r2SCAN predicts that cubic YMgPtCu [F-43m] has a colour parameter L* of 79, a color coordinate a* of 0.00, a CIELAB b* of 25 and a chroma (C*ab) of 25.